DFT results

harmonic transition-state theory on RPBE//rev-vdW-DF2 predicts that the reaction CH3C(C)O* → CH3CC* + O* on Si-terminated MnP-type RhSi(011) (axes b < a < c) precovered with 15.2 Si per nm² (1.58 nm² cell) (remark: the surface itself rearranges; the barrier may be too high, as the path starts above the reactants' lowest state) has a log₁₀ of the forward rate constant k$_f$ (s⁻¹) at 200 °C of -4.2, a log₁₀ of the forward rate constant k$_f$ (s⁻¹) at 300 °C of -1.3 and a log₁₀ of the forward rate constant k$_f$ (s⁻¹) at 400 °C of 0.8. harmonic transition-state theory on rev-vdW-DF2 gives the reaction AlH3(N(CH3)3)* → AlH2(N(CH3)3)* + H* on Al-terminated RuAl(100) precovered with 13.0 F per nm² (simulation cell of 1.07 nm² in the surface plane) (remark: this method missed its lab check on clean surfaces' barriers; the layer rearranges into a higher form than its reference, and a lower one may exist; an adsorbed state may be short-lived; the surface itself rearranges; no saddle, as the path falls straight to the products; may be too fast, as any rise to the separated fragments isn't counted) a log₁₀ of the forward rate constant k$_f$ (s⁻¹) at 200 °C of 12.6, a log₁₀ of the forward rate constant k$_f$ (s⁻¹) at 300 °C of 12.5 and a log₁₀ of the forward rate constant k$_f$ (s⁻¹) at 400 °C of 12.4. harmonic transition-state theory on RPBE//rev-vdW-DF2 predicts that dissociation of adsorbed CH$_3$NH into CH$_2$NH* and H* on Al-terminated ZrAl$_3$(110) (D0₂₃ structure) has a log₁₀ of the forward rate constant k$_f$ (s⁻¹) at 200 °C of -9.9, a log₁₀ of the forward rate constant k$_f$ (s⁻¹) at 300 °C of -6.0, a log₁₀ of the forward rate constant k$_f$ (s⁻¹) at 400 °C of -3.2 and a log10 of the site-normalized backward rate constant in s⁻¹ at unit coverages, 300 °C of 3.2. harmonic transition-state theory on r2SCAN+rVV10//rev-vdW-DF2 gives the reaction Al(CH$_3$CH(CH$_2$)CH$_3$)3* → Al(CH$_3$CH(CH$_2$)CH$_3$)2* + CH$_3$CH(CH$_2$)CH$_3$* on Al-terminated NiAl(100) (remark: the same calculation in rev-vdW-DF2 missed its lab check on barriers) a log₁₀ of the forward rate constant k$_f$ (s⁻¹) at 200 °C of 11.8, a log₁₀ of the forward rate constant k$_f$ (s⁻¹) at 300 °C of 12.0, a log₁₀ of the forward rate constant k$_f$ (s⁻¹) at 400 °C of 12.1, a log10 of the site-normalized backward rate constant in s⁻¹ at unit coverages, 300 °C of 2.2 and a log10 of the reactive sticking coefficient at 300 °C of 0.0. harmonic transition-state theory on r2SCAN+rVV10//rev-vdW-DF2 gives Mo–(CH$_3$)$_3$CN bond scission in surface-bound Mo((CH$_3$)$_3$CN)2Cl$_2$, yielding Mo((CH$_3$)$_3$CN)Cl$_2$* and (CH$_3$)$_3$CN*, on a (110) molybdenum surface with 14.3 coadsorbed Zn atoms per nm² (simulation cell of 1.75 nm² in the surface plane) (remark: the same calculation in rev-vdW-DF2 missed its lab check on clean surfaces' barriers; an adsorbed state may be short-lived; the barrier may be far too high, as the top wasn't joined to the reactant; no saddle, as the path falls straight to the products; may be too fast, as any rise to the separated fragments isn't counted) a log₁₀ of the forward rate constant k$_f$ (s⁻¹) at 200 °C of 1.1, a log₁₀ of the forward rate constant k$_f$ (s⁻¹) at 300 °C of 3.1 and a log₁₀ of the forward rate constant k$_f$ (s⁻¹) at 400 °C of 4.4. harmonic transition-state theory on optB88-vdW//rev-vdW-DF2 predicts that surface reaction SiH$_3$CH$_3$* → CH$_3$* + SiH$_3$* over Si-terminated tetragonal MoSi$_2$(112) pre-covered by 19.4 Mo atoms per square nanometre (simulation cell of 1.24 nm² in the surface plane) (remark: the same calculation in rev-vdW-DF2 missed its lab check on clean surfaces' barriers; an adsorbed state may be short-lived; it may split as it lands) has a log₁₀ of the forward rate constant k$_f$ (s⁻¹) at 200 °C of 7.0, a log₁₀ of the forward rate constant k$_f$ (s⁻¹) at 300 °C of 7.9 and a log₁₀ of the forward rate constant k$_f$ (s⁻¹) at 400 °C of 8.5. harmonic transition-state theory on RPBE//rev-vdW-DF2 predicts that the reaction Al(CH3CH(CH2)CH3)2(Me-amd)* → Al(CH3CH(CH2)CH3)(Me-amd)* + CH3CH(CH2)CH3* on Al/Cu-terminated η2-CuAl(001) (axes b < c < a) (Me-amd: N,N'-dimethylacetamidinate) (remark: the reactant is unbound in this method, so this means little) has a log₁₀ of the forward rate constant k$_f$ (s⁻¹) at 200 °C of 9.6, a log₁₀ of the forward rate constant k$_f$ (s⁻¹) at 300 °C of 10.4 and a log₁₀ of the forward rate constant k$_f$ (s⁻¹) at 400 °C of 11.0. harmonic transition-state theory on RPBE//rev-vdW-DF2 predicts that HfHNF* → HfHN* + F* on Hf/N-terminated HfN(100) has a log₁₀ of the forward rate constant k$_f$ (s⁻¹) at 200 °C of 0.6, a log₁₀ of the forward rate constant k$_f$ (s⁻¹) at 300 °C of 2.7, a log₁₀ of the forward rate constant k$_f$ (s⁻¹) at 400 °C of 4.3 and a log10 of the site-normalized backward rate constant in s⁻¹ at unit coverages, 300 °C of 4.9. harmonic transition-state theory on RPBE//rev-vdW-DF2 gives the reaction NiCl2* + Si* → NiCl* + SiCl* on Ni-terminated δ-Ni2Si(100) (axes b < a < c) precovered with 13.4 Si per nm² (simulation cell of 1.05 nm² in the surface plane) (remark: the surface itself rearranges; it may split as it lands; the barrier may be too low, as DFT didn't follow the whole path; may be too fast, as any rise to the separated fragments isn't counted) a 200 °C forward rate constant per site at unit coverages, log10(k/s⁻¹) of 8.5, a 300 °C forward rate constant per site at unit coverages, log10(k/s⁻¹) of 9.2 and a 400 °C forward rate constant per site at unit coverages, log10(k/s⁻¹) of 9.6. harmonic transition-state theory on optB88-vdW//rev-vdW-DF2 predicts that *SiCl$_2$OCH$_3$ decomposition to *CH$_3$O + *SiCl$_2$ over the Si-terminated (021) facet of ZrSi$_2$ (lattice constants c < a < b) (remark: the same calculation in rev-vdW-DF2 missed its lab check on barriers) has a log₁₀ of the forward rate constant k$_f$ (s⁻¹) at 200 °C of 1.6, a log₁₀ of the forward rate constant k$_f$ (s⁻¹) at 300 °C of 3.5, a log₁₀ of the forward rate constant k$_f$ (s⁻¹) at 400 °C of 4.9 and a log10 of the site-normalized backward rate constant in s⁻¹ at unit coverages, 300 °C of 1.9. harmonic transition-state theory on optB88-vdW//rev-vdW-DF2 predicts that the reaction Ni(Me-amd)2* + H* → Ni(Me-amd)* + HMe-amd* on Al-terminated Ni2Al3(10-11) (HMe-amd: N,N'-dimethylacetamidine, Me-amd: N,N'-dimethylacetamidinate) (remark: the same calculation in rev-vdW-DF2 missed its lab check on barriers; the saddle is only one stage's, and another may be higher; a lower path, on which other bonds change too, may exist; the barrier may be far too high, as the path may not begin at the reactant's lowest pose; DFT didn't follow the whole path) has a 200 °C forward rate constant per site at unit coverages, log10(k/s⁻¹) of -3.7, a 300 °C forward rate constant per site at unit coverages, log10(k/s⁻¹) of -0.9, a 400 °C forward rate constant per site at unit coverages, log10(k/s⁻¹) of 1.0 and a log10 of the site-normalized backward rate constant in s⁻¹ at unit coverages, 300 °C of -3.6. harmonic transition-state theory on rev-vdW-DF2 predicts that the reaction Ru(MeCp)2* → Ru(MeCp)* + (MeCp)* on Ru(0001) precovered with 1.3 (MeCp) per nm² (simulation cell of 1.59 nm² in the surface plane) (remark: this method missed its lab check on clean surfaces' barriers; DFT didn't follow the whole path; may be too fast, as any rise to the separated fragments isn't counted) has a log₁₀ of the forward rate constant k$_f$ (s⁻¹) at 200 °C of -1.5, a log₁₀ of the forward rate constant k$_f$ (s⁻¹) at 300 °C of 1.1, a log₁₀ of the forward rate constant k$_f$ (s⁻¹) at 400 °C of 2.9 and a decadic logarithm of the reactive sticking coefficient at 300 °C in the absence of blocking by the layer of -7.5. harmonic transition-state theory on r2SCAN+rVV10//rev-vdW-DF2 gives the reaction Ti(CH3)2Cp2* → Ti(cyclo[CCHCHCHCH])(CH3)2(Cp)* + H* on Si-terminated C54-TiSi2(111) precovered with 5.5 I per nm² (simulation cell of 1.82 nm² in the surface plane) (remark: the same calculation in rev-vdW-DF2 missed its lab check on clean surfaces' barriers; the surface itself rearranges; the layer rearranges into a higher form than its reference, and a lower one may exist; may be too fast, as any rise to the separated fragments isn't counted) a log₁₀ of the forward rate constant k$_f$ (s⁻¹) at 200 °C of -0.9, a log₁₀ of the forward rate constant k$_f$ (s⁻¹) at 300 °C of 1.3, a log₁₀ of the forward rate constant k$_f$ (s⁻¹) at 400 °C of 3.0 and a decadic logarithm of the reactive sticking coefficient at 300 °C in the absence of blocking by the layer of -10.9. harmonic transition-state theory on optB88-vdW//rev-vdW-DF2 predicts that the isomerization of adsorbed cyclo[CH(CH$_3$)CH$_2$N(CH$_3$)$_2$SiHO] to adsorbed SiHOCH(CH$_2$N(CH$_3$)$_2$)(CH$_3$) on the (111) facet of Ni (remark: the same calculation in rev-vdW-DF2 missed its lab check on barriers; only an estimate, as no saddle converged) has a log₁₀ of the forward rate constant k$_f$ (s⁻¹) at 200 °C of 9.2, a log₁₀ of the forward rate constant k$_f$ (s⁻¹) at 300 °C of 9.8, a log₁₀ of the forward rate constant k$_f$ (s⁻¹) at 400 °C of 10.3 and a decadic logarithm of the backward rate coefficient in s⁻¹ at 300 °C of 12.5. harmonic transition-state theory on optB88-vdW//rev-vdW-DF2 predicts that the reaction Co(Me-amd)* + O* → Co* + CH$_3$NC(CH$_3$)(O)NCH$_3$* on Co(0001) (Me-amd: N,N'-dimethylacetamidinate) (remark: the same calculation in rev-vdW-DF2 missed its lab check on barriers) has a 200 °C forward rate constant per site at unit coverages, log10(k/s⁻¹) of -5.7, a 300 °C forward rate constant per site at unit coverages, log10(k/s⁻¹) of -2.6, a 400 °C forward rate constant per site at unit coverages, log10(k/s⁻¹) of -0.3 and a log10 of the site-normalized backward rate constant in s⁻¹ at unit coverages, 300 °C of 10.1. harmonic transition-state theory on rev-vdW-DF2 gives the reaction Ir(MeCp)(cod)* → Ir(cod)* + (MeCp)* on Ir(111) precovered with 3.7 NH per nm² (1.61 nm² cell, cod: 1,5-cyclooctadiene) (remark: this method missed its lab check on clean surfaces' barriers; the layer has a lower arrangement that the search missed; the barrier may be too high, as the path starts above the reactants' lowest state; the search may have missed a lower arrangement of the layer; the saddle is mainly another motion than the bond's breaking; may be too fast, as any rise to the separated fragments isn't counted) a log₁₀ of the forward rate constant k$_f$ (s⁻¹) at 200 °C of -2.4, a log₁₀ of the forward rate constant k$_f$ (s⁻¹) at 300 °C of 0.3, a log₁₀ of the forward rate constant k$_f$ (s⁻¹) at 400 °C of 2.2 and a decadic logarithm of the reactive sticking coefficient at 300 °C in the absence of blocking by the layer of -8.7.